Task: estimate the LAK with a full core hole on r²SCAN geometries result for a hydroxyl's O at interstitial H (charge +1) in amorphous-phase Ga2O3 (remark: such values missed their lab check; a learned potential made the glass; some sites include a lasting rearrangement of the glass).
Answer: mean O K-edge XAS centroid shift over 31 sites, relative to the same atom in the defect-free structure 0.88 eV, ΔE_centroid (O K-edge XAS, same atom with defect minus without, min over 31 sites) 0.26 eV, defect-induced shift of the O K-edge XAS centroid for the same atom (highest of 31 sites) 1.32 eV, O K-edge NEXAFS centroid shift scatter (1σ, N = 31 sites) 0.29 eV, per-atom defect-induced shift of the O K-edge centroid, averaged over the 26 O sites coordinated by 2 Ga 0.93 eV and per-atom defect-induced shift of the O K-edge centroid, averaged over the 5 O sites coordinated by 3 Ga 0.65 eV

Task: estimate the r²SCAN with half a core hole result for a hydroxyl's O at interstitial H (charge +1) in InGaZnO4 (amorphous, quench rate = 270 K/ps) (remark: such values missed their lab check; a learned potential made the glass; some sites include a lasting rearrangement of the glass).
Answer: mean O K-edge XAS centroid shift over 36 sites, relative to the same atom in the defect-free structure 1.34 eV, ΔE_centroid (O K-edge XAS, same atom with defect minus without, min over 36 sites) 0.76 eV, defect-induced shift of the O K-edge XAS centroid for the same atom (highest of 36 sites) 2.02 eV, O K-edge NEXAFS centroid shift scatter (1σ, N = 36 sites) 0.29 eV, mean O K-edge XAS centroid shift for the 7 sites bonded to 2 In and 1 Zn, relative to the same atom in the defect-free structure 1.33 eV and mean O K-edge XAS centroid shift for the 4 sites bonded to 1 In and 1 Ga, relative to the same atom in the defect-free structure 1.54 eV